DFT results

Fe2Ru2Ni (space group I4mm, #107) was studied in PBEsol, where its E_form equals 0.13 eV atom⁻¹.